DFT results

Task: estimate the r²SCAN+D3(BJ) result for Sb$_2$S$_3$ (antimony(III) sulfide) (C2/m, monoclinic).
Answer: average distance from the S site to the atoms in its nearest-neighbour shell 2.739 angstrom

Task: estimate the GGA-PBEsol result for LiAgCS3 (Cc).
Answer: average distance from the S site to the atoms in its nearest-neighbour shell 1.715 angstrom